DFT results

As2Ga3Sb(11-20) [P3m1], 10.4 Å thick film | GGA-PBE | calculated minimum direct band gap: 0.716 eV